Calculated properties

polar orthorhombic (Pca21) ZrO2 with Sc on 6.25% of the cation sites and compensating vacancies on 1.56% of the O sites (Zr30Sc2O63 SQS (one configuration), (111) film strained biaxially by +1%, collective polarization reversal, o-t-o path) was studied in r2SCAN+rVV10 (remark: not checked against measurements), where its ferroelectric switching barrier equals 28.7 meV per formula unit, its energy difference between the reversed and initial states at fixed dopant positions equals 5.8 meV per formula unit, its c-axis spontaneous polarization, half the polarization change on switching equals 47.2 μC cm⁻² and its out-of-plane spontaneous polarisation equals 27.1 μC cm⁻².
thermal ALD of NiSi2 on Si-terminated NiSi2(111) from Ni(iPr-dad)2, then SiCl4, then H2 (doses: 10 Pa for 2 s then 100 Pa for 10 s then 100 Pa for 10 s, with 5 s purges, iPr-dad: 1,4-diisopropyl-1,4-diazabutadiene) was studied in a mean-field microkinetic model on r2SCAN+rVV10//rev-vdW-DF2 (worse than guessing on published processes) (remark: this model missed its lab check; growth from the precursor alone may be false; the model has no sink for the precursor's carbon, so any that stays limits growth; self-limited growth, off the film's composition, with solid C favoured; not yet steady), where its net Ni atom uptake per ALD cycle at 400 °C equals 0.23 atoms/nm² and its net Si atom uptake per ALD cycle at 400 °C equals 0.12 atoms/nm².
An N atom (bonded to 2 C and Hf, and to Si of the surface; one of 3 alike) of intact adsorbed Hf(NMe2)4 on (111)-oriented CoSi2 with a bare surface ending in the atomic planes Si, Co, Si (coverage 0.91 × 10¹⁴ cm⁻²) was studied in RPBE ΔSCF on r2SCAN+rVV10 geometries (remark: not checked against measurements), where its N 1s core-level shift relative to N bonded to 2 C and Hf in gas-phase Hf(NMe2)4 (adsorbate-free surface's work function added) equals 1.14 eV.
S substituting for Sc at the Σ5 (210)[001] symmetric tilt grain boundary in L12 Al3Sc (one solute atom per 1.12 nm²) was studied in RPBE (remark: not checked against measurements; a lower, rearranged form isn't counted), where its solute-induced change in the work of separation per solute atom in the Rice-Wang model, solute staying where cleavage leaves it (negative = embrittling) equals -1.22 eV.
A Si atom (in Cl2Si; bonded to 2 Cl, and to O and Ru of the surface) of reacted SiHCl3 (split into Cl2Si (on O and Ru), H (on Ru) and Cl (on Ru)) on Ru(0001), with a quarter layer of O in hcp hollows (2×2) (coverage 0.99 per nm²) was studied in RPBE ΔSCF on r2SCAN+rVV10 geometries (remark: its lab check passed, but had no case like this; other products may be lower), where its Si 2p3/2 core-level binding energy relative to E_F (calibrated against one experimental peak) equals 100.63 eV.
Interstitial silver at a coherent (111) twin boundary in cubic Si in Fd-3m, No. 227 (net charge +1, measured from its minimum-energy position in the bulk) was studied in PBEsol on rescaled r2SCAN geometries (VASP) (remark: not checked against measurements), where its segregation energy at a site with 6 silicon neighbours, 0.0 Å from the fault centre equals -0.187 eV.
Within r2SCAN on HSE06 geometries, a substitutional Cu dopant (Cu_C) in cubic diamond (C) (charge -1, spin 1, about C2v symmetry, nucleus: C with 4 C at 1.53 to 1.55 Å, 3.93 Å from the atom with the most spin, mean of 2 alike) is found to have a Voronoi atomic spin population ρ of 0.030 electrons.
Within r2SCAN meta-GGA, As replacing In (As_In) in rhombohedral ZnInGaO4 in R3m, No. 160 (ordered cell, defect charge +2) is found to have an As self-force constant along the softest principal axis of 22.9 eV/Å², an As self-force constant in the principal direction of intermediate stiffness of 28.5 eV/Å² and a maximum principal value of the onsite force-constant tensor Φ_ii of the arsenic atom of 28.5 eV/Å².
An O atom (neighbours Ga at 2.08 Å (which has 4 O), In at 2.10 Å (5 O), In at 2.14 Å (5 O), In at 2.35 Å (6 O); 2.44 Å from the defect) at an O vacancy holding two H (charge +1; as two H on metals; the missing O was bonded to 1 In, 1 Ga and 1 Zn; nearest metals Zn at 1.7 Å, Ga at 2.0 Å, In at 2.3 Å, Ga at 2.8 Å and Zn at 3.6 Å) in amorphous oxide with a metal composition of In:Ga:Zn = 2:1:1 was studied in HSE06 on r2SCAN geometries (remark: a learned potential made the glass; the structure isn't a minimum in HSE06; this form is never the stable one in HSE06), where its N_s↑ − N_s↓ in the atom's PAW sphere equals 0.003 electrons and its l = 1 projected spin population in the atom's PAW augmentation sphere equals 0.056 electrons.
Within r2SCAN meta-GGA, D022 Al3Ti (D0_22 structure) (remark: not checked against measurements) is found to have a ρ₀λ product along a (constant mean free path approximation) of 14.0 ×10⁻¹⁶ Ω m², a product of bulk resistivity and electron mean free path for current along c, with constant mean free path of 15.1 ×10⁻¹⁶ Ω m² and an orientation-averaged ρ₀λ figure of merit in the constant-mean-free-path approximation of 14.3 ×10⁻¹⁶ Ω m².
An isolated [010] wire in vacuum, 0.47 nm in diameter, of orthorhombic Ni2Si in Pnma, No. 62 (6-atom Ni4Si2 repeat unit) was studied in r2SCAN meta-GGA, where its average bond length change upon relaxation from the ideal cut equals -3.7 % and its maximum internuclear distance across the wire equals 3.1 Å.
An N atom (in C2H6N; bonded to 2 C, and to 2 Ir of the surface) of the adsorbed product of the step Hf(NMe2)4 → Hf(NMe2)3* + NMe2* on bare (111)-oriented iridium surface (coverage 0.98 × 10¹⁴ cm⁻²) was studied in PBEsol ΔSCF on r2SCAN+rVV10 geometries (remark: its lab check passed, but had no case like this; the product may have lower forms), where its N 1s core-level binding energy relative to E_F (calibrated against one experimental peak) equals 398.92 eV.
Within HSE06 hybrid DFT, H_O (one H on an O site) in amorphous In-Ga-Zn oxide with In:Ga:Zn = 3:2:1 (remark: a learned potential made the glass; not checked against measurements) is found to have a standard deviation over sites of the reaction energy per H for filling the vacancy from H2 gas, charge state 0 empty and +1 filled, Fermi level at the CBM of 0.37 eV and a standard deviation over sites of the reaction energy per H for filling the vacancy from H2 gas, charge state +2 empty and +1 filled, Fermi level at the CBM of 0.32 eV.
Within HISS, the Fe interstitial (Fe_i) in beta-Si3N4 (net spin moment: 2 μB for charge -2, 1 μB for charge -3) (remark: the same atoms are lower as another defect; may be a broken-symmetry spin state; this method missed its lab check) is found to have an ε(2-/3-) − E_v of 6.36 eV and an E_c − ε(2-/3-) of 0.26 eV.
Within HSE06 hybrid DFT, W-site Mn in free-standing 2H-WSe2 single layer (remark: r2SCAN+rVV10 and HSE06 give different structures; such sites, shapes and spins missed their lab check) is found to have a d_min(Mn–Se) in charge state -2 of 2.46 Å and a q_Bader(Mn), charge state -2 of 1.09 e.
Within DD-RSH-CAM, C replacing Be (C_Be) in wurtzite BeO in P6_3mc, No. 186 (remark: the host's gap may be too wide) is found to have an ε(2-/3-) − E_v of 8.55 eV, an E_c − ε(2-/3-) of 3.12 eV, an ε(3-/4-) − E_v of 9.40 eV and an E_c − ε(3-/4-) of 2.28 eV.
The etch reaction InF3(s) + HNMe2(g) → InF2(NMe2)(g) + HF(g) of bulk crystalline InF3 in R-3c was studied in ωB97M-V//r2SCAN+rVV10 (remark: only r2SCAN+rVV10 has a lab check's verdict), where its total reaction energy per atom removed equals 3.88 eV.
Within r2SCAN-D4//ωB97X-D3(BJ), the gas-phase ion-pair formation e⁻ + TaCl4(OEt) → TaCl3(OEt)⁺ + Cl⁻ + e⁻ (remark: not checked against measurements) is found to have a minimum energy thermochemically required for the reaction at 0 K of 6.67 eV.
Within LC-ωPBE-D3(BJ)/SMD//B3LYP-D4, the aqueous cleavage of the Si-O bond of SiF3-OB(OH)3⁻ (a cluster model of borosilicate glass) by F⁻ (1 M etchant, 3 more waters treated explicitly, associative channel) (remark: this method missed its lab check; the change with temperature is unreliable; continuum solvation is poor at so high a charge) is found to have a log10 of the pseudo-first-order Eyring rate constant per bond in s⁻¹ at 80 °C and 1 mol/L etchant of 3.5.
An O atom (in a molecule with no bond to the surface; bonded to C; accepting 2 H bonds from O) of intact adsorbed HCOOH on OH-terminated α-cristobalite SiO2(101) bearing 4.9 single Si–OH groups per square nanometer (coverage 0.61 × 10¹⁴ cm⁻²) was studied in PBEsol ΔSCF on r2SCAN+rVV10 geometries (remark: its lab check passed, but had no case like this), where its O 1s core-electron binding energy (CEBE) from the adsorbate-free substrate's vacuum level on a scale anchored to one measured line equals 538.78 eV and its oxygen 1s core-electron binding energy shift (ΔCEBE) from the same level in the substrate equals 0.83 eV.
The reaction Mo(NtBu)2(NMe2)2 → Mo(NtBu)2(NMe2)* + NMe2* (Mo(NtBu)2(NMe2)2 = bis(tert-butylimido)bis(dimethylamido)molybdenum) at a full inhibitor layer of aniline (bound by aniline → C6H6N* + ½ H2; 2.0 per nm²) on W (110), bare (1.48 nm² surface unit cell) was studied in optB88-vdW//r2SCAN+rVV10 (remark: not checked against measurements; an unconfirmed saddle), where its ΔE‡ relative to the separated reactants equals 0.09 eV, its activation barrier from the adsorbed state equals 1.36 eV and its ΔE_TS, inhibited minus uninhibited surface, each at its best site equals 4.88 eV.
O on P's site next to a vacancy of Ga in zinc-blende GaP in F-43m (in its lowest form at each charge) was studied in DD-r2SCAN (remark: not checked against measurements), where its relaxation volume (charge state -1, electron reservoir at the VBM) equals -22.3 Å³, its trace of the relaxation volume tensor for q = -1, E_F at the CBM equals -19.4 Å³, its lowest (most negative or least positive) strain derivative of the formation energy among defect orientations, (001) biaxial tension, charge state -1, Fermi level at the valence band maximum equals 113 meV/%, its max. slope of formation energy vs. (001) biaxial tensile strain across orientational variants of the defect, q = -1, E_F = VBM equals 160 meV/%, its strain derivative of the defect formation energy for uniaxial stress along [110] (tensile strain positive), charge state -1, E_F at the VBM, minimum over defect orientations equals 29 meV/% and its maximum strain derivative of the defect formation energy over orientations, uniaxial tension along [110], charge state -1, Fermi level at the VBM equals 128 meV/%.
CuO adsorbed on Cu(111) was studied in detailed balance with unit sticking on rev-vdW-DF2 (remark: this method missed its lab check on binding energies), where its log₁₀ of the desorption rate coefficient in s⁻¹ at 200 °C equals -25.5, its log₁₀ of the desorption rate coefficient in s⁻¹ at 300 °C equals -18.2 and its log₁₀ of the desorption rate coefficient in s⁻¹ at 400 °C equals -13.1.
Ta on Ti's site in rock-salt TiC in Fm-3m was studied in r2SCAN meta-GGA (remark: not checked against measurements), where its elastic dipole P, with P_ij = P δ_ij (positive for expansion of the host) equals 3.6 eV.